First-principles data

MnFeI$_{4}$ in P$\bar{4}$2c; r²SCAN+U+rVV10; net magnetization: 0.2 Bohr magnetons per atom